Calculated properties

According to r²SCAN, YWN3 (space group Pmc21) has a frequency of the strongest IR mode of 734 cm^-1, an intensity of the strongest IR band of 2223 km/mol, an infrared intensity sum of 9897 km/mol and a maximum polar LO phonon wavenumber of 982 cm^-1.
At the r2SCAN+U+rVV10 and HSE06 level, caesium manganese bromide (CsMnBr₃) (space group P6₃/mmc, No. 194) shows a frequency of the strongest IR mode of 190 cm^-1, an intensity of the strongest IR band of 199 km/mol, an infrared intensity sum of 469 km/mol and a maximum polar LO phonon wavenumber of 216 cm^-1.